Simulation summary

DFT-PBE gives Er1 Sb1 Sc1 (P4/nmm, #129) a density of 7.31 g/cm³, an energy above competing phases of -50 meV/atom and a states at Fermi level of 0.73 per eV per atom.